Computed values

| formula | case | functional | remark | Nb-Cl distance in the transition state (breaking bond) [Å] | magnitude of the transition state's imaginary frequency (rigid slab) [cm-1] | net Bader charge on the adsorbate in the transition state [e] | zero-point correction to the forward barrier [eV] |
|---|---|---|---|---|---|---|---|
| surface reaction NbCl<sub>5</sub>* → NbCl<sub>4</sub>* + Cl* on silicon-terminated NbSi<sub>2</sub>(10-12) precovered with 6.5 CH<sub>3</sub>/nm² | 1.53 nm² cell | rev-vdW-DF2 | the surface itself rearranges; the layer rearranges into a higher form than its reference, and a lower one may exist; may include a further rebuilding of the surface; getting through the layer probably has a higher barrier | 3.13 | 62 | -1.60 | 0.02 |